NaAlSi (P4/nmm) was studied in DFT-PBEsol (remark: doubtful), where its ρλ product along [001] equals 669.3 10⁻¹⁶ Ω m².
rock salt MgS was studied in revPBE, where its directional harmonic mean hole mass ⟨1/mh*⟩⁻¹ equals 0.506 m_e.